{"formula": "LaPd4Ge2(001)", "sg": "No. 136", "case": "film thickness 5.9 Å", "xc": "HSE06 hybrid DFT", "workfunction [eV]": 3.65}
{"formula": "SrIr4Ga2Ge4", "case": "(001) film, about 9 Å thick (on the ordered crystal's own axes)", "xc": "mBEEF", "workfunction [eV]": 5.08}
{"formula": "B2 VRu", "sg": "Pm-3m", "case": "(110) surface, 16.8 Å film", "xc": "HSE06 hybrid DFT", "workfunction [eV]": 4.62}
{"formula": "HfAgZn(10-10)", "sg": "No. 189", "case": "film thickness 6.7 Å", "xc": "GGA-PBEsol", "workfunction [eV]": 4.32}
{"formula": "Sc2InSe(11-20)", "sg": "No. 166", "case": "film thickness 3.6 Å", "xc": "DFT-LDA", "workfunction [eV]": 3.79}
{"formula": "U2Rh2In(100)", "sg": "No. 127", "case": "film thickness 11.3 Å", "xc": "BEEF-vdW", "workfunction [eV]": 3.44}
{"formula": "NbMnAs(10-10)", "sg": "No. 189", "case": "film thickness 5.6 Å", "xc": "HSE12s", "remark": "not the ground state", "workfunction [eV]": 3.90}
{"formula": "NbMo3S8", "case": "neutral molybdenum-site vacancy (site 2 of 3) in a sheet, 36 atoms/cell", "xc": "HSE06 hybrid DFT", "workfunction [eV]": 6.19}
{"formula": "Rh3Cu(11-20)", "sg": "No. 166", "case": "film thickness 13.3 Å", "xc": "GGA-PBEsol", "workfunction [eV]": 4.72}
{"formula": "Y2RuF2(100)", "sg": "No. 139", "case": "film thickness 3.5 Å", "xc": "r2SCAN meta-GGA", "remark": "doubtful", "workfunction [eV]": 2.66}
{"formula": "V5Cr4(110)", "sg": "No. 139", "case": "film thickness 18.4 Å", "xc": "r2SCAN meta-GGA", "workfunction [eV]": 4.92}
{"formula": "Sr2Cu3O5(100)", "sg": "No. 65", "case": "film thickness 7.8 Å", "xc": "HISS", "workfunction [eV]": 4.89}